r2SCAN + spin-orbit coupling run on HfFeIr [Imma] finished: magnetic anisotropy constant = 0.30 MJ/m³, magnetic anisotropy energy = 0.088 meV per magnetic atom